Task: estimate the r2SCAN on r2SCAN+rVV10 geometries result for a surface Ta atom (bonded to H and 5 N; 0.5 Å below the adsorbate-free surface's top heavy atom) beside reacted H2S (split into SH (on Ta) and H (on Ta)) on clean c-TaN(100) with a distorted structure (adsorbate coverage of 0.65 per nm²) (remark: the thin slab distorts; the surface is metastable, as it has a lower form; other products may be lower).
Answer: Bader charge of Ta (ground state) 2.02 e and Bader charge of Ta (with the core hole, counting its charge) 1.48 e